Within TASK, a V_N–Cl complex near the Si3N4/polar Al0.25Ga0.75N interface (1.2 Å on the a-Si3N4 side of interface 1, Al0.25Ga0.75N(0001) metal face) (remark: one site in one model; shallow levels aren't counted; includes a wider rearrangement of the stack) is found to have a lowest-energy charge state with the Fermi level at the Al0.25Ga0.75N valence band edge of 2 e and a stable charge state at the CBM of Al0.25Ga0.75N of 0.00 e.